DFT results

HBr adsorbed on bare NiSi(010), in the setting Pnma, whose b is the shortest axis, coverage 0.89 per nm², intact by r²SCAN+rVV10 (remark: the thin slab distorts; the surface is metastable, as it has a lower form; at best metastable, as a reacted form is lower in r2SCAN+rVV10) => energy cost of deforming the surface to its adsorbed geometry 0.06 eV, adsorbate preparation energy 0.00 eV, interaction energy of adsorbate and substrate frozen in their adsorbed geometries -0.49 eV, nonlocal dispersion contribution to the adsorption energy -0.18 eV, ΔZPE of adsorption 0.03 eV, maximum harmonic frequency of the adsorbate 2484 cm^-1